Calculated properties

crystal & case & theory & remark & ¹⁷O quadrupolar coupling constant C_Q [MHz] \\
\hline
underdense amorphous InGaZnO4 of density 4.75 g/cm³ & O atom (bonded to 1 In, 1 Ga and 1 Zn; 3.60 Å from the defect) at an O vacancy holding one H (charge +1; as H on metal; the missing O was bonded to 2 In and 1 Zn; nearest metals In at 2.1 Å, Zn at 2.5 Å, In at 2.6 Å, Zn at 2.9 Å and Zn at 3.7 Å) & LAK on r²SCAN geometries & such values missed their lab check; a learned potential made the glass & 5.36 \\